DFT results

NbW2Mo9 [Immm] (under biaxial strain of +0.75% in the (010) plane) was studied in HISS, where its calculated band gap Eg equals 0.00 eV.